## CaGa2Cl8 in C2/c
r2SCAN+rVV10 results
average volume per atom: 27 A^3/atom

## CaHfPt in P4/nmm, tetragonal
r2SCAN results
average Bader volume per Ca atom: 16.5 Å3
average Bader volume per Hf atom: 16.7 Å3
average Bader volume per Pt atom: 42.2 Å3

## C₁₁H₉ClCuN₉ in P2₁/m, monoclinic
r2SCAN+rVV10 results
energy separation to the next valence band of the same spin: 0.00 eV

## La₂AgZn₃Al₄ in P4̄m2, tetragonal
r2SCAN results
shortest Zn–Al distance: 2.52 angstrom
shortest Ag–Al distance: 2.59 angstrom
shortest La–Zn distance: 3.30 angstrom